Calculated properties

Compound, Space group, System, Functional, Result
MgCd3Sn2O8, #6, -, hybrid DFT (HSE06), average nearest-neighbor distance around Cd (CN = 6) 2.343 Å; average nearest-neighbor distance around Mg (CN = 6) 2.210 Å
Ga2Al2N3As, P1, "Ge substituting for As (next to 1 Al and 3 Ga), 1 in 4", DFT (r2SCAN), "near-Fermi-level density of states (DOS, window half-width ≈ 0.4 eV) 0.043 states/eV per atom"
CeCoGeH, -, "(100)-cut slab, approximately 10 Å thick, with Sm on the outermost Ce sites", DFT-PBEsol, "near-Fermi-level density of states (DOS, window half-width ≈ 0.2 eV) 1.603 states/eV per atom; spin polarization P close to the Fermi level 52.82 %; maximum spin magnetic moment on a single atom 5.363 μ_B"
ordered Sn0.5Ge2.5C, #8, "silicon substitutional on carbon (next to 2 Ge and 2 Sn), 1 in every 8 substituted", DFT (r2SCAN), ΔE_sub -0.61 eV